Computed values

Si (space group Fd-3m), perfect 60° dislocation, Burgers vector 1/2⟨110⟩, line along ⟨110⟩, glide plane (111), core structure: glide set, with a 5/7 ring and its core atoms paired along the line, dipole array with cores 18 Å apart by r²SCAN (remark: not checked against measurements) -> length of the most compressed or shortest Si-Si bond at the core 2.28 angstrom, d$_{max}$(Si–Si) at the core 2.54 angstrom